formula, system, functional, remark, result
third intermediate in the aqueous cleavage of the Si-O bond of SiF3-OAl(OH)3⁻ (a cluster model of a silicate of Al) by HF2⁻, "3 further explicit waters, etchant at 1 mol/L, associative path; at this point: adduct", B3LYP-D4/C-PCM, continuum solvation is poor at so high a charge, Si-O bond distance (bond to the leaving group) 1.880 Å
hydroxylated α-Al2O3(0001) slab carrying 15.3 bridging OH groups per square nanometre, "reaction O-H* + Al(acac)3 → O-Al(acac)2* + Hacac (first ligand exchange), cell area 1.37 nm²", HSE06-D3(BJ)//r2SCAN+rVV10, not checked against measurements, E(separated products) − E(separated reactants) at the best site found -0.48 eV